Computed values

According to r2SCAN+rVV10, trigonal chromium indium arsenide Cr2InAs3 (P3) has an energy of formation of -0.19 eV/atom.